amorphous SiO2 with 4.1 OH per nm², reaction [C4H11O2Si]* + Ru(tmm)(CO)3 → [C4H11O2Si]Ru(tmm)(CO)2* + CO (Ru(tmm)(CO)3 = tricarbonyl(trimethylenemethane)ruthenium) at a full inhibitor layer of butyltrihydroxysilane (bound by Si(nBu)(OH)3 + H* → SiC4H11O2* + H2O; 2.8 per nm²), 1.45 nm² cell, gas at 10 Pa by transition-state theory on HSE06-D3(BJ)//r2SCAN+rVV10 (remark: not checked against measurements; an unconfirmed saddle; one patch of a glass that a learned potential made; the slab has a lower form; with estimated vibrations) → Arrhenius activation energy referenced to the adsorbed state at 250 °C 1.68 eV, lg(k/s⁻¹) for the reaction starting from the adsorbed state, 250 °C -4.2, log10(k_rev/s⁻¹) at 250 °C 8.9, log10 of the reaction probability per impingement at T = 250 °C -16.4